Computed values

Calculations on Os at the Ru position in Ru2B3 (P63/mmc) (substitution level 1/16) with HISS+SOC yield a density of states within about 0.4 eV of the Fermi level of 0.145 states/eV per atom.
With PBEsol, we obtain for HfNb5C4 (P-1) (remark: doubtful: it relaxed to a cell whose proportions differ from the given one's by over 8%) a density of states within about 0.4 eV of the Fermi level of 0.441 states/eV per atom.
Calculations on Sc at the Ge position in Y5Ge3 (P63/mcm) (8.33% Sc-doped) with r2SCAN+SOC yield a density of states within about 0.4 eV of the Fermi level of 0.703 states/eV per atom.
With r2SCAN+SOC, we obtain for a neutral B vacancy (site 1 of 3) in Ti3WMo2B4 (Amm2) (30-atom cell) a density of states within about 0.4 eV of the Fermi level of 0.418 states/eV per atom.
Calculations on Pb at the Fe position (4-fold site) in Fe5B2Si (Fmmm) (substitution level 1/20) with HSE06 yield a density of states within about 0.4 eV of the Fermi level of 0.276 states/eV per atom, a spin polarisation near the Fermi level of -31.93 %, a net spin moment of the cell of 49.31 μB and a largest spin moment on one atom of 2.941 μB.
With r2SCAN, we obtain for Ta5Ga2Si (Fmmm) a density of states within about 0.4 eV of the Fermi level of 0.385 states/eV per atom.
With HSE06, we obtain for MgNi2In (P4/mmm) a density of states within about 0.4 eV of the Fermi level of 0.394 states/eV per atom.
With optPBE-vdW, we obtain for neutral antisite Ge on the Sn sublattice in Sn2SiGe3 (I-4m2) (30-atom supercell) a density of states within about 0.4 eV of the Fermi level of 0.059 states/eV per atom.
With r2SCAN, we obtain for HfTiV2Ge2 (Cmcm) a density of states within about 0.4 eV of the Fermi level of 0.563 states/eV per atom.
Calculations on a neutral Pt vacancy (next to 3 Se and 3 Te) in PtSeTe (C2/m) (36-atom cell) with rVV10 yield a density of states within about 0.4 eV of the Fermi level of 0.379 states/eV per atom.
Calculations on Pt2NiCu3 (I41/amd) with PBEsol yield a density of states within about 0.4 eV of the Fermi level of 0.944 states/eV per atom, a shear modulus (Hill average) of 65.99 GPa, a Young's modulus (Hill average) of 179.8 GPa, an elastic constant C11 of 265.4 GPa, an elastic constant C12 of 195.6 GPa and an elastic constant C13 of 190.7 GPa.
With r2SCAN+rVV10, we obtain for neutral antisite Ge on the Bi sublattice in La6GeBi2Te3 (C2/m) (36-atom supercell) a density of states within about 0.4 eV of the Fermi level of 0.352 states/eV per atom.
Calculations on a neutral Y self-interstitial in Y3Zn2Si4 (C2/m) (27-atom supercell) with HSE06 yield a density of states within about 0.4 eV of the Fermi level of 0.283 states/eV per atom.
Calculations on neutral B in an interstitial position in WMo2C3 (P-62m) (36-atom supercell) with PBEsol yield a density of states within about 0.4 eV of the Fermi level of 0.164 states/eV per atom.
With r2SCAN, we obtain for a neutral Ge vacancy in LaFeRuGe2 (I-4m2) (25-atom cell) a density of states within about 0.4 eV of the Fermi level of 0.690 states/eV per atom, a spin polarisation near the Fermi level of -8.07 %, a net spin moment of the cell of 10.16 μB and a largest spin moment on one atom of 2.661 μB.
With r2SCAN, we obtain for Si at the Al position (site 4 of 6) in Ru2NiAgAl6 (C2) (substitution level 1/18) a density of states within about 0.4 eV of the Fermi level of 0.258 states/eV per atom.